First-principles data

At the r²SCAN ΔSCF on r²SCAN+rVV10 geometries level, a surface O atom (bonded to H and Si, and to Ru of the adsorbate; level with the adsorbate-free surface's top heavy atom) beside the adsorbed product of the step O-Ru(EtCp)* + O3 → O-Ru(EtCpO3)* (earlier: Ru(EtCp)(dmpd) binds at O-H and loses dmpd as Hdmpd; dmpd = 2,4-dimethylpentadienyl) on α-cristobalite SiO2(101) with 4.9 Q³ silanols/nm² (adsorbed at an areal density of 0.61/nm²) (remark: its lab check passed, but had no case like this; the product may have lower forms) shows a core-level O 1s binding energy (from the vacuum level of the adsorbate-free surface, calibrated to one measured line) of 539.01 eV, a core-level O 1s binding-energy shift (relative to the substrate's own line) of 1.04 eV, an initial-state part of the O 1s shift (relative to the substrate's own line) of 0.98 eV and a final-state (screening) part of the O 1s shift (relative to the substrate's own line) of 0.06 eV.
At the DFT-PBEsol level, the band of the C-C stretch of CH bonded to two C and Ir (mixed with the bend of CH bonded to two C and Ir; the 2nd highest in wavenumber of 3 such; one mode per cell) at the reacting site after the step RuCp2 → Ru(C5H5)* + C5H5* on bare (111)-oriented Ir (A_cell = 1.0 nm²) (remark: such values missed their lab check in r2SCAN+rVV10; the product may have lower forms) shows a harmonic wavenumber of 1249 cm-1.